Simulation summary

formula	symmetry	system	theory	remark	direction-averaged hole mass mh (harmonic mean) [m₀]
rhombohedral CdAl2O4	R3m	-	r2SCAN	-	4.615
monoclinic Ag2CO3	-	under uniaxial strain of -0.75% in the [100] direction	BEEF-vdW	doubtful	1.267